GGA-PBE gives neutral interstitial oxygen (O_{i}) in Fe (I4/mmm, no. 139) (relative to the pure elements, supercell of 32 atoms) an E_f of -0.17 eV.
GGA-PBE gives a neutral O vacancy in ZrO2 (P42/nmc) (24-atom cell, Zr-rich) an E_f of 0.72 eV.
WC gives a neutral vacancy on the oxygen sublattice (V_{O}) (next to 1 Cd and 3 Mn) in Cd2Mn3O8 (P63mc, no. 186) (relative to the pure elements, supercell of 26 atoms) (remark: doubtful: it includes the strain energy of another functional's geometry) an E_f of 4.31 eV.
GGA-PBEsol predicts that a neutral palladium self-interstitial (Pd_{i}) in PdNiSi4 (R-3m, no. 166) (relative to the pure elements, supercell of 24 atoms) has an E_f of 1.02 eV.
r²SCAN gives a neutral Zr interstitial in Zr2InC MAX phase (P63/mmc) (32-atom cell, from the pure elements) an E_f of 3.85 eV.
GGA-PBEsol gives neutral yttrium on the tantalum site (Y_{Ta}) (site 1 of 2) in LaYTa2O8 (C2, no. 5) (relative to the pure elements, supercell of 24 atoms) an E_f of 4.03 eV.
r2SCAN+rVV10 gives a neutral lanthanum self-interstitial (La_{i}) in La3AgSiS7 (P63, no. 173) (relative to the pure elements, supercell of 24 atoms) (remark: doubtful: it includes the strain energy of another functional's geometry) an E_f of 0.99 eV.
r²SCAN gives a neutral vacancy on the nitrogen sublattice (V_{N}) in Zr2CN (P4/mmm, no. 123) (relative to the pure elements, supercell of 32 atoms) an E_f of 3.87 eV.
GGA-PBE predicts that neutral gadolinium on the yttrium site (Gd_{Y}) in GdYSb2 (R-3m, no. 166) (relative to the pure elements, supercell of 28 atoms) has an E_f of 0.01 eV.
WC gives a neutral scandium self-interstitial (Sc_{i}) in ScInO3 (P63/mmc, no. 194) (relative to the pure elements, supercell of 30 atoms) (remark: doubtful: it includes the strain energy of another functional's geometry) an E_f of 0.90 eV.
GGA-PBE predicts that a neutral vacancy on the tin sublattice (V_{Sn}) in SnGe2SeTe2 (P3m1, no. 156) (relative to the pure elements, supercell of 24 atoms) (remark: doubtful) has an E_f of 0.96 eV.
PBE+D4 predicts that a neutral oxygen self-interstitial (O_{i}) in low quartz (SiO2) (oxygen-rich, 27 atoms/cell) (remark: doubtful: it includes the strain energy of another functional's geometry) has an E_f of 1.95 eV.
GGA-PBE predicts that a neutral vacancy on the oxygen sublattice (V_{O}) in Co3O4 (I41/amd, no. 141) (cobalt-rich, 28 atoms/cell) (remark: doubtful: the cells may be in different spin or electronic states, so their differences needn't come from the stated change) has an E_f of -1.33 eV.
PET-OMat-S (machine-learned potential) predicts that neutral gallium on the arsenic site (Ga_{As}) in InGaNAs (P3m1, no. 156) (relative to the pure elements, supercell of 36 atoms) has an E_f of 1.71 eV.
DFT-LDA predicts that a neutral vacancy on the aluminum sublattice (V_{Al}) (site 3 of 3) in GaAl3P3As (Pmm2, no. 25) (relative to the pure elements, supercell of 32 atoms) (remark: doubtful: it includes the strain energy of another functional's geometry) has an E_f of 4.44 eV.
r2SCAN+D4 predicts that a neutral vacancy on the antimony sublattice (V_{Sb}) in CdSbS2Br (C2/m, no. 12) (relative to the pure elements, supercell of 30 atoms) has an E_f of 3.67 eV.
r²SCAN gives a neutral vacancy on the magnesium sublattice (V_{Mg}) in wurtzite MgTe (P63mc, no. 186) (tellurium-rich, 36 atoms/cell) an E_f of 2.35 eV.
AM05 predicts that a neutral vacancy on the niobium sublattice (V_{Nb}) in TiNbB2 (Amm2, no. 38) (relative to the pure elements, supercell of 28 atoms) (remark: doubtful: it includes the strain energy of another functional's geometry) has an E_f of 5.59 eV.
GGA-PBEsol predicts that a neutral Se vacancy in NaGaSe2 (I4/mcm) (32-atom cell, from the pure elements) has an E_f of 2.43 eV.
PW91 gives a neutral Cu interstitial in NaSbTe2 (R-3m) (28-atom cell, from the pure elements) (remark: doubtful: it includes the strain energy of another functional's geometry) an E_f of 1.12 eV.
PET-OMat-S (machine-learned potential) gives a neutral vacancy on the silver sublattice (V_{Ag}) (site 2 of 2) in Ag2Cu3Se4 (P-43m, no. 215) (relative to the pure elements, supercell of 36 atoms) an E_f of 0.05 eV.
GGA-PBE gives a neutral Al-on-Sb antisite in Al3InSb4 (P-43m) (32-atom cell, from the pure elements) (remark: doubtful) an E_f of 1.93 eV.
PET-OMat-S (machine-learned potential) predicts that a neutral P-on-Ga antisite in In3GaP3As (R3m) (32-atom cell, from the pure elements) has an E_f of 1.96 eV.
PET-MAD-S 1.6 (machine-learned potential) gives neutral selenium on the tungsten site (Se_{W}) in WSeTe (P-3m1, no. 164) (relative to the pure elements, supercell of 24 atoms) (remark: doubtful: it includes the strain energy of another functional's geometry) an E_f of 3.49 eV.